{"compound": "trigonal CsHgBiF6 (11-20)", "space_group": "P312, #149", "system": "6.2 Å film", "method": "DFT (LDA)", "CBM depth below vacuum [eV]": 2.87}